We ran r²SCAN on HgZnSn₂Bi₄ (space group I4̄) (remark: without LO-TO splitting) and found that its highest zone-center phonon frequency is 157 cm-1.
We ran GGA-PBEsol on AuGa (space group P6₃/mmc) (remark: without LO-TO splitting) and found that its highest zone-center phonon frequency is 161 cm-1.